First-principles data

We ran r2SCAN+rVV10 on Si$_{2}$Cl$_{6}$ on the AlN(0001) surface with 3/4 ML NH$_{2}$ and 1/4 ML NH$_{3}$ on the top Al atoms (coverage 1.00 per nm², reacted: split into Si2NH2Cl5 (with NH2 from the surface, unbound) and Cl (on Al), 1 Si-Cl bond opened) (remark: not checked against measurements; the slab has an unscreened polarization field; other products may be lower) and found that its energy of reactive adsorption from the gas phase, negative for exothermic adsorption is -1.46 eV.

We ran transition-state theory on r2SCAN+rVV10 on HfCl4 adsorbed on a full inhibitor layer of butanal (bound by butanal → C4H7O* + ½ H2; 5.9 per nm²) on bare Mo(110) (1.54 nm² cell, gas at 10 Pa) (remark: not checked against measurements; with estimated vibrations) and found that its log10 of the equilibrium fractional coverage by the intact molecule at 250 °C, ignoring reactions is -8.6.

We ran rev-vdW-DF2 on CH$_{3}$Cl adsorbed on the Ir(111) surface (remark: this method missed its lab check on binding energies) and found that its adsorption Gibbs free energy ΔG$_{ads}$(T, p) at T = 200 °C and p = 10 Pa, harmonic approximation is 0.54 eV, its adsorption Gibbs free energy ΔG$_{ads}$(T, p) at T = 300 °C and p = 10 Pa, harmonic approximation is 0.76 eV and its adsorption Gibbs free energy ΔG$_{ads}$(T, p) at T = 400 °C and p = 10 Pa, harmonic approximation is 0.97 eV.

When a free-standing 0.62 nm thick (110) film of CoSi in P213 (12 atomic layers, both faces Si-terminated and cut 0.58 Å above the next Co/Si layer, 300 K, current along [001]) is calculated with PBEsol on rescaled r2SCAN geometries (remark: not checked against measurements; functionals differ widely on its moments), the Sharvin conductance per unit width with E$_{F}$ shifted by -0.2 eV is 2.16 G₀/nm, the Sharvin conductance per unit width with E$_{F}$ shifted by -0.1 eV is 3.41 G₀/nm, the Sharvin conductance per unit width with E$_{F}$ shifted by +0.1 eV is 3.32 G₀/nm and the Sharvin conductance per unit width with E$_{F}$ shifted by +0.2 eV is 3.40 G₀/nm.

When the protonolysis reaction SiH(CH$_{3}$)$_{3}$(g) + N$_{2}$H$_{4}$(g) → Si(CH$_{3}$)$_{3}$(NHNH$_{2}$)(g) + H$_{2}$(g) is calculated with CCSD(T)//ωB97X-D3(BJ), the reaction enthalpy ΔH$_{r}$ (298 K) is -49.5 kJ mol⁻¹.

We ran HSE06 on monoclinic HfO$_{2}$, space group P21/c, with La on 6.25% and Ta on 6.25% of cation sites (zero stress, one Hf$_{28}$La$_{2}$Ta$_{2}$O$_{64}$ special quasirandom structure (SQS)) and found that its ε$_{r}$^S (static, mean) is 18.8, its lowest principal low-frequency permittivity at constant strain, electronic plus ionic is 15.5, its intermediate principal static dielectric constant (strain-clamped) is 19.4 and its highest principal static relative permittivity at constant strain is 21.5.

When TaBr$_{5}$-adsorbed hydroxylated α-Al$_{2}$O$_{3}$ (0001) surface, 15.3 bridging OH groups/nm² (coverage 0.73 per nm², reacted: TaOHBr5 (with OH from the surface, unbound)) is calculated with RPBE-D3//r2SCAN+rVV10 (remark: not checked against measurements; other products may be lower), the energy of reactive adsorption from the gas phase, negative for exothermic adsorption is -1.34 eV.

When interstitial boron in rhombohedral bismuth telluride is calculated with DD-RSH-CAM, the shortest B–Te bond length, q = +3 is 2.28 Å and the shortest B–Te bond length, q = +1 is 2.30 Å.